NH2 adsorbed on GaN(0001), with NH2 on three in four of the top Ga atoms and NH3 on the rest, molecular adsorbate, areal density 0.95 nm⁻²
functional: rev-vdW-DF2//r2SCAN+rVV10
remark: not checked against measurements; the slab has an unscreened polarization field
energy of adsorption, negative when adsorption is favorable: -0.30 eV

Si (space group Fd-3m, No. 227), (111) cleavage with Bi replacing Si atoms at the fracture plane, 1.95 Bi atoms/nm² (1 per 4 primitive surface cells), charge-neutral supercell, cleaved between atomic layers 2.36 Å apart
functional: r²SCAN
remark: on a k-mesh that may miss the band edges
calculated Eg (rigid opening δ = 2.2 Å): 0.25 eV

bare (110)-oriented molybdenum surface, ordered monolayer of the phosphonic acid C11H23O3P (R-PO(OH)2 → RPO3H* + ½ H2, R = undec-10-enyl), coverage 4.09 molecules nm⁻², 2 per surface cell
functional: rev-vdW-DF2
remark: this kind of calculation missed its lab check; such changes were mostly too negative
change in work function after coating (Δφ): -2.29 eV

gaseous TaCl3Br2, name: dibromotrichlorotantalum
functional: binary-encounter-Bethe (BEB) theory on Hartree-Fock orbitals with an ωB97M-V threshold
remark: not checked against measurements; Hartree-Fock's electronic state may differ from DFT's
maximum total EI cross section: 19.7 Å²
electron energy at the peak of the ionisation cross section: 70 eV

Mo(NMe2)4 adsorbed on TiN(111), with a full layer of NH in the places of the next N, coverage 1.08 per nm², intact
functional: vdW-DF2
remark: not checked against measurements; an idealized termination
energy of adsorption, negative when adsorption is favorable: -0.67 eV

additional copper atom in the amorphous Sc2O3 matrix, average of the lowest-energy sites of the cells
functional: PBEsol on r2SCAN geometries
remark: not checked against measurements; a learned potential made the glass
transition level ε(+/2+) measured from the VBM: 1.11 eV
transition level ε(-/+) measured from the VBM: 3.13 eV

Ti-Al compound TiAl (space group P4/mmm, No. 123), B at a vacancy trap on the Ti sublattice, B coordinated by 4 Ti and 8 Al, vacancy formation energy included, B from B2H6 releasing H2, removed Ti referenced to elemental Ti
functional: r²SCAN
remark: not checked against measurements; run without spin, though r2SCAN would give the crystal moments
energy of solution ΔE_sol (ZPE not included): 2.04 eV

amorphous SiO2 surface with an OH density of 4.1 nm⁻², reaction [CHO2]* + Ru(EtCp)2 → EtCp* + [CHO2]Ru(EtCp) (Ru(EtCp)2 = bis(ethylcyclopentadienyl)ruthenium) at a full inhibitor layer of HCOOH (bound by HCOOH + OH* → CHO2* + H2O; 4.1 per nm²), less one molecule per cell,, 1.45 nm² supercell, gas pressure 10 Pa
functional: transition-state theory on r2SCAN+rVV10
remark: not checked against measurements; from a constrained structure, not a true saddle; one patch of a glass that a learned potential made; the constraint may raise the top; the separated products may be too high; the slab has a lower form; with estimated vibrations
lg(r_net / s⁻¹) per site, competing pathways excluded, T = 150 °C: -37.4
lg(r_net / s⁻¹) per site, competing pathways excluded, T = 250 °C: -30.9
lg(r_net / s⁻¹) per site, competing pathways excluded, T = 350 °C: -26.5